Calculated properties

DFT-PBEsol gives CsKCdPb in No. 40 a frequency of the lowest Γ-point optical mode (negative values denote imaginary frequencies) of 33.37 cm^-1.

DFT-PBEsol gives CdSnBi2 in Fm-3m (at 3 GPa) an electronic DOS in a window of about ±0.2 eV centered on the Fermi energy of 0.567 states/eV per atom and a mean Fermi speed of 8.910 10⁵ m/s.

r2SCAN+D3(BJ) predicts that Nb2CSe2 in No. 166 (started as R-3m) has a theoretical VBM–CBM gap of 0.00 eV.

DFT-HSE06 predicts that MgHg2Be2Te5 in No. 160 (at 3 GPa) has a theoretical lowest direct band-gap energy E_dir of 1.496 eV.

vdW-DF2 predicts that TiSn2PtSe8 in No. 10 has a frequency of the lowest Γ-point optical mode (negative values denote imaginary frequencies) of -91.61 cm^-1.

DFT-HSE06 gives CoPd3 in Cmmm an average volume per atom of 14.6 Å³/atom.

DFT-r2SCAN gives MoRuCo in No. 194 (on the lattice of TaRuCo) a highest spin moment of any atom of 0.031 Bohr magnetons.

DFT-PBEsol predicts that Hg2SiTe4 in I-42m has a formation energy of -0.09 eV atom⁻¹.

r2SCAN+rVV10 predicts that C10H10Br2N2Pd in C2/m (-1% biaxial strain in the (100) plane) has a lattice parameter a of 7.472 Å, a unit-cell edge length b of 14.47 Å, a cell parameter along the c axis of 5.393 Å, a density ρ of 2.425 g/cm³, a nearest-neighbor distance averaged over all atoms of 1.252 Å and a shortest bond length from H to its first coordination sphere of 1.082 Å.

EAM (force field) gives Pt2AgCu2 in No. 107 a C44 of 68.85 GPa, a ν_VRH of 0.356, a longitudinal wave velocity of the polycrystalline aggregate of 3.858 km/s, a transverse wave speed cT in a polycrystalline solid of 1.823 km/s and a Debye characteristic temperature from elastic data of 253.3 K.

PET-OMat-S (machine-learned potential) gives HfTi3MoC5 in No. 160 a C44 of 187.6 GPa, a ν_VRH of 0.226, a longitudinal wave velocity of the polycrystalline aggregate of 8.189 km/s, a transverse wave speed cT in a polycrystalline solid of 4.872 km/s and a Debye characteristic temperature from elastic data of 729.4 K.

DFT-HSE06 gives La3BiSe2 in P-3m1 (at 0.5 GPa) a theoretical VBM–CBM gap of 0.00 eV.